S diffusion in fcc Ir (bulk)
functional: r2SCAN meta-GGA
remark: this method missed its lab check
migration barrier of the pair of substitutional S and a vacancy on Ir sites: 1.97 eV